the Rh_3 cluster on α-cristobalite SiO2(101) (4.9 Si-H/nm²) (lowest form found, including any reaction with the surface) was studied in rev-vdW-DF2 (remark: the same calculation in r2SCAN+rVV10 missed its lab check; it reacts with the surface, and a lower structure may well be missing), where its binding energy per atom against isolated adatoms (positive if bound) equals 1.16 eV, its energy per atom relative to the bulk metal equals 2.18 eV and its binding energy per atom against free atoms (positive if bound) equals 3.94 eV.

Within DD-PBE0, substitutional N at the O site in amorphous In2O3 (at an O site originally bonded to In at 2.02 Å, In at 2.10 Å, In at 2.16 Å) (remark: a learned potential made the glass; not checked against measurements, and a related check on crystals missed; a single hole may be bound too weakly; one site in one model) is found to have a transition level below conduction band (+1/0) of 0.76 eV, a transition level below conduction band (0/-1) of 0.16 eV, a transition level above valence band (+1/0) of 1.99 eV and a transition level above valence band (0/-1) of 2.60 eV.

Within LAK on r2SCAN geometries, an O atom (bonded to 4 In; to 3 In without the defect; 2.53 Å from the defect) at an O vacancy holding one H (charge +1; as H on metal; the missing O was bonded to 4 In; nearest metals In at 2.2 Å, In at 2.3 Å, In at 2.5 Å, In at 2.7 Å and Zn at 2.9 Å) in amorphous In-Zn oxide (In:Zn = 5:1) (remark: such values missed their lab check; a learned potential made the glass) is found to have a quadrupole coupling C_Q of ¹⁷O of 2.80 MHz.

the gas-phase dissociative ionization e⁻ + Ga(EtCp)Me2 → GaMe2⁺ + EtCp + 2 e⁻ was studied in r2SCAN-D4//ωB97X-D3(BJ) (remark: not checked against measurements), where its thermochemical threshold energy at 0 K equals 8.77 eV.